DFT results

Crystal & Symmetry & Case & Theory & Remark & Calculated bandgap [eV] & experimental value \\
\hline
LaAlO3 & Imma, No. 74 & under biaxial strain of -3% in the (001) plane & DFT-LDA & - & 3.3 & unstrained LaAlO3 (perovskite): band gap = 5.6 eV (d-state bandgap) \\
Sc3Ga2N5 & I4/mmm & +2.4% biaxial strain in the (001) plane & HSE06 hybrid DFT & - & 1.6 & - \\
CrCl6 & Im-3m, No. 229 & in the unit cell of MoCl6 & DFT-LDA & doubtful: so small a gap may close between the k-points & 0.1 & - \\
Ba2TiNbO6 & P4/mmm & +1% biaxial strain in the (001) plane & DFT (PBE) & - & 0.0 & - \\
TaNbS2Te2 & P3m1 & - & r²SCAN+D3(BJ) & - & 0.0 & - \\
Co3NiCu & R3m, No. 160 & - & RPBE & - & 0.0 & - \\
Sr2HfFeO6 & Fm-3m, No. 225 & +1.6% equibiaxial strain in (001), other strain components zero & r2SCAN meta-GGA & - & 0.0 & - \\
Bi2Sb2SeTe5 & R3m, No. 160 & under biaxial strain of -2.25% in the (0001) plane & PBE+D3(BJ) & - & 0.1 & - \\
VTa5C6 & P-3m1, No. 164 & in the unit cell of ZrTa5C6 & revTPSS & - & 0.0 & - \\
MgCd2ZnO4 & P3m1, No. 156 & - & HSE06@PBE & - & 1.5 & - \\
ScBiSb2Se6 & - & freestanding sheet & r2SCAN meta-GGA & - & 1.1 & - \\
LaPbAlTiO6 & F-43m, No. 216 & +3% strain applied along the [001] axis & HSEsol & - & 3.7 & - \\